| crystal | space group | case | functional | remark | result |
|---|---|---|---|---|---|
| PbFCl-type ZrOS | - | neutral vacant Zr site (Va_Zr), 24-atom cell, chemical potentials of the pure elements | MACE-MPA-0+D3(BJ) (machine-learned potential) | - | formation energy 7.32 eV |
| SnPt3S2Se6 | P3m1 | - | r2SCAN | doubtful: it includes the strain energy of another functional's geometry | formation energy -0.44 eV per atom |
| Al4HfZrC5 | R3m | neutral vacant C site (Va_C) (site 1 of 5), 33-atom cell, chemical potentials of the pure elements | r2SCAN | - | formation energy 1.38 eV |
| Ta4ZnNiSe10 | - | two-dimensional structure | MACE-MPA-0 (machine-learned potential) | - | energy of mixing from Ta2NiSe5 and Ta2ZnSe5 as such sheets 5.318 meV/atom |
| FeCoNi(110) surface | I4mm | t_film = 3.5 Å | PBEsol | - | mean distance to the nearest neighbour 2.356 Å; distance between the film's outermost nuclei 1.737 Å; shortest distance between two atoms 2.304 Å |
| MgSiP2 | Pna21 | (010) surface, 12.1 Å film | PBEsol | - | surface energy 0.75 J/m² |
| Ga4AlAs5 | Cm | neutral Ga vacancy (site 1 of 4), 30-atom cell | LDA | - | mean outward shift of the defect site's first shell of neighbours -0.295 Å; largest shift of a host atom 0.331 Å |
| MgMn6Sn5Ge | P6mm | - | PET-OMat-S (machine-learned potential) | - | shear modulus (Hill average) 49.97 GPa; Young's modulus (Hill average) 124.8 GPa; highest zone-centre vibration of the computed cell 258.5 cm⁻¹; energy of mixing from MgMn6Sn6 and MgMn6Ge6 in the P6/mmm structure 33.59 meV/atom; Poisson's ratio (Hill average) 0.249; longitudinal speed of sound in a polycrystal 4.438 km/s |
| ZnBi2Se4 | R-3m | two-dimensional structure, number of layers: 1 | LDA+U | - | electron affinity 5.01 eV |
| ordered In0.75Ga0.25Te0.5Se0.5 | P3m1 | substitutional P on the Se site (P_Se) (next to 3 Ga), sublattice concentration 1/8 | PBE+D3(BJ) | - | substitution energy 1.16 eV |
| chalcopyrite BeSiN2 | - | - | PBEsol | - | lattice constant a 4.052 Å; lattice constant c 8.130 Å |
| ZrCoNiSi2 | I-4m2 | substitutional Ta on the Zr site (Ta_Zr), sublattice concentration 1/5 | PBEsol | - | substitution energy 1.63 eV |